First-principles data

Compound	Symmetry	System	Theory	γ$_{surf}$ [J m-2]
MgZn4Se4Te	Imm2	(100) surface, 8.2 Å film	DFT-r2SCAN	0.40